Calculated properties

tetragonal Ir2Ni5Pt7Ag2 (space group No. 121) | HSE03 (remark: doubtful: it includes the strain energy of another functional's geometry) | ΔE_mix vs. P4/mmm IrNi6Ag and P4/mmm IrPt6Ag: -105.4 meV/atom